Crystal	Space group	System	Theory	Remark	Result	experiment
La3GeS2	P-3m1	(11-20) surface, 6.4 Å film	r²SCAN	-	average nearest-neighbor distance 2.929 Å; vertical distance between the film's topmost and bottommost nuclei 4.569 Å; smallest interatomic separation 2.863 Å	-
GaNiZr4	I422	zinc replacing nickel (Zn_Ni), 1-in-4 replacement	DFT-LDA	-	DOS within ~0.4 eV of EF 1.123 states/eV per atom	-
TlSc3B	Pm-3m	neutral thallium-on-scandium antisite (Tl_Sc), 35-atom supercell, elemental reference states	GGA-PBEsol	-	energy of formation 0.9 eV	-
hexagonal chromium heminitride	-	tungsten replacing chromium (W_Cr), 1-in-18 replacement	optB88-vdW	-	DOS within ~0.4 eV of EF 1.079 states/eV per atom	-
Al4PdIr2La	R-3m	nickel replacing aluminum (Ni_Al) (13-fold site), 1-in-16 replacement	r²SCAN	-	DOS within ~0.4 eV of EF 0.415 states/eV per atom	-
NbZrHfS6	-	free-standing 2D crystal	r²SCAN	-	work function Φ 5.5 eV	-
CoK5SeO2	P4/mmm	-	r²SCAN+rVV10	-	largest local spin magnetic moment μ_spin 1.759 μ_B	-
Ga3PAs2	-	film, in (010) orientation,, approximately 10 Å in thickness, {10-10}-oriented with respect to the parent hexagonal axes	r²SCAN	-	E_vac − E_CBM 3.8 eV	-
InCdSbTe	R3m	silicon replacing antimony (Si_Sb), 1-in-7 replacement	DFT-LDA	doubtful: it includes the strain energy of another functional's geometry	substitutional energy 1.1 eV	-
In2Ga5Sb7	R3m	neutral In vacancy (site 2 of 2), 42-atom cell, from the pure elements	r²SCAN	-	energy of formation 1.9 eV	-
hexagonal Pd2Ge	P-62m	Pb substituting for Pd (11-fold site), 16.7% Pb	HSE	-	DOS within ~0.4 eV of EF 0.282 states/eV per atom	-
TaNb2Mo5	I4/mmm	(100) surface, 11.2 Å film	rMS-RPBEl	doubtful: it includes the strain energy of another functional's geometry	specific surface energy 2.8 J m⁻²	-
CuPd9Zr2	P4/mmm	hafnium replacing zirconium (Hf_Zr), 1-in-4 replacement	HSE	-	DOS within ~0.4 eV of EF 0.379 states/eV per atom	-
NbV3O10	P1	-	LDA+U	doubtful: it includes the strain energy of another functional's geometry	formation energy referenced to the C2/m phases of Nb2O5 and V2O5 13.93 meV per atom	-
InFe4Ta	F-43m	neutral indium vacancy (V_In), 24-atom supercell, elemental reference states	MS-B86bl	-	energy of formation 3.1 eV	-
Fe2MnGe	F-43m	(110) slab, 4.0 Å thin film	GGA-PBEsol	-	average nearest-neighbor distance 2.389 Å; vertical distance between the film's topmost and bottommost nuclei 2.605 Å; smallest interatomic separation 2.349 Å	-
CuCoCa2N2	Pmmm	-	GGA-PBEsol	-	computed HOMO-LUMO energy gap ΔEHL 0.065 eV	-
Ga2Ni5Sb	I4/mmm	neutral gallium-on-antimony antisite (Ga_Sb), 32-atom supercell, elemental reference states	r²SCAN+SOC	doubtful: it includes the strain energy of another functional's geometry	energy of formation -0.5 eV	-
IrMgRbCl6	P312	neutral hydrogen interstitial (H_i), 27-atom host supercell	B1WC	-	computed largest gap near EF 1.861 eV; computed HOMO-LUMO energy gap ΔEHL 1.473 eV; total spin moment ms of the cell 1 μ_B; largest local spin magnetic moment μ_spin 0.642 μ_B	-
Al4GaY5	P4/mmm	(110) slab, 7.5 Å thin film	r²SCAN	-	work function Φ 3.7 eV	-
TaNb8	I4/mmm	neutral Nb vacancy (next to 8 Nb), 27-atom cell	HSE12	-	DOS within ~0.4 eV of EF 1.025 states/eV per atom	-
RhLaAsF	P4/nmm	-	rVV10	doubtful: it includes the strain energy of another functional's geometry	heat of formation -2.0 eV/atom	-
LiCeCu2P2	P-3m1	(11-20) surface, 4.0 Å film	HSE	doubtful	computed band gap 0.8 eV	-
FeLiCs2Cl6	Fm-3m	(110) slab, 10.6 Å thin film	HSE12s	not the ground state	valence band maximum below the vacuum level 7.7 eV	-
Al5Cu	-	film, in (110) orientation,, film thickness ~9 Å, {111}-oriented with respect to the parent cubic axes, Ga in place of the outermost Al	GGA-PBEsol	-	work function Φ 4.1 eV	-
CuCo2Ti3	-	film, in (110) orientation,, ≈8 Å thick, Co → Ru substitution at the outermost Co sites	GGA-PBEsol	-	computed band gap 0.0 eV	-
CuCs5As2	R-3m	-	BEEF-vdW	-	computed lowest direct bandgap 1.284 eV	-
Ta3B4	Immm	strontium replacing tantalum (Sr_Ta) (7-fold site), 1-in-15 replacement	r²SCAN	-	substitutional energy 5.6 eV	-
RuZr5	P4/mmm	(110) slab, 6.9 Å thin film	GGA-PBEsol	-	DOS within ~0.2 eV of EF 1.232 states/eV per atom	-
In3NAsSb	Cm	neutral indium vacancy (V_In) (site 1 of 3), 36-atom supercell, elemental reference states	HSE	doubtful: it includes the strain energy of another functional's geometry	energy of formation 1.6 eV	-
AgTeO3	P21/m	Bi substituting for Te (6-fold site), 1 in 8	MS0	doubtful: it includes the strain energy of another functional's geometry	substitutional energy 1.6 eV	-
NiCoFeMn	I-4m2	-	GGA-PBEsol	-	DOS within ~0.4 eV of EF 1.304 states/eV per atom; near-EF spin polarization 28.48 %; GH 136.6 GPa; Hill-averaged Young's modulus 345.4 GPa; c11 336.3 GPa; c12 183.9 GPa	NiCoFeMn (Fm-3m): shear modulus = 77 GPa (polycrystal)